| Crystal | Symmetry | Method | Remark | Result |
|---|---|---|---|---|
| Cu2GaAlSe4 | No. 121 | r²SCAN + SOC | - | spin splitting ΔE_VB 0.00 meV; spin-splitting parameter α of the valence band 0.07 eV Å; conduction-band spin splitting Δ_c 0.00 meV; spin-splitting parameter α of the conduction band 0.18 eV Å |
| Nd2As4O9 | No. 2 | HSE06 | 4f levels left out | calculated band gap 4.53 eV |
| Cs2IrCl6 | No. 225 | r²SCAN+rVV10 | - | energy above hull (E_hull) 0.0 meV atom⁻¹; cohesive energy per atom 3.45 eV per atom; density 4.31 g cm⁻³; DFT+SOC formation energy -1.578 eV per atom |
| Ra2PuN3 | Cmcm | r²SCAN | - | average net Bader charge per Ra atom 1.43 e; average net Bader charge per Pu atom 1.68 e; average net Bader charge per N atom -1.51 e |
| NaNiF4 | No. 14 | r²SCAN+U | - | average net Bader charge per Na atom 0.91 e; average net Bader charge per Ni atom 1.76 e; average net Bader charge per F atom -0.67 e |
| ordered Pd7Sb0.5As0.5 | No. 38 | r²SCAN | - | 4d orbital population per Pd atom (occupied states) 9.3; E_F-referenced center of mass of the occupied Pd 4d partial DOS -2.57 eV; 5s orbital population per Sb atom (occupied states) 1.5; E_F-referenced center of mass of the occupied Sb 5s partial DOS -10.48 eV; 5p orbital population per Sb atom (occupied states) 3.0; E_F-referenced center of mass of the occupied Sb 5p partial DOS -5.00 eV |
| CsKTl2I4 | No. 10 | r²SCAN+rVV10 | - | energy above hull (E_hull) 40 meV atom⁻¹; cohesive energy per atom 2.72 eV per atom; density 4.91 g cm⁻³; DFT+SOC formation energy -1.146 eV per atom |
| Pd2Au3Sn2 | No. 12 | r²SCAN | - | calculated band gap 0.00 eV |
| NdMo2SbO9 | C2/c | r²SCAN | - | single-crystal elastic constant C11 115 GPa; single-crystal elastic constant C12 35.0 GPa; single-crystal elastic constant C13 27.0 GPa; single-crystal elastic constant C22 64.5 GPa; single-crystal elastic constant C23 32.9 GPa; single-crystal elastic constant C33 64.6 GPa |
| HfNi6Sn | No. 123 | r²SCAN | - | formation energy per atom -0.31 eV per atom |
| ordered IrGe0.5Si0.5 | No. 31 | r²SCAN | - | average net Bader charge per Ir atom -0.93 e; average net Bader charge per Ge atom 0.61 e; average net Bader charge per Si atom 1.26 e |
| Y8IrGe3Te4 | No. 166 | r²SCAN+rVV10 | - | absorption cross section per unit volume of a small sphere in water from 400 to 700 nm 12 μm²/μm³; absorption cross section per unit volume of a small sphere in water from 700 to 1350 nm 5.6 μm²/μm³ |
| MnRhIr2 | No. 139 | r²SCAN | - | interband imaginary permittivity ε″ at 0.5 eV 122; interband imaginary permittivity ε″ at 0.75 eV 72; interband imaginary permittivity ε″ at 1 eV 65; interband imaginary permittivity ε″ at 1.25 eV 49; interband imaginary permittivity ε″ at 1.5 eV 48; interband imaginary permittivity ε″ at 2 eV 35 |
| Mn2Co2IrPtGa2 | No. 115 | r²SCAN | - | bandgap calculated with spin–orbit coupling (SOC) 0.00 eV |
| V3Ni5Sb5 | No. 5 | r²SCAN | - | shortest V–Ni bond length 2.34 Å; shortest Ni–Sb bond length 2.45 Å |
| K2CdHfSe4 | No. 10 | r²SCAN+rVV10 shifted to the HSE06 gap | - | calculated E_onset − E_g 0.15 eV; direct absorption onset at α = 10 μm⁻¹ 2.78 eV; direct absorption coefficient at 589 nm 0.94 per μm; theoretical maximum power conversion efficiency of a 0.5 μm thick solar cell from direct absorption 22.0 % |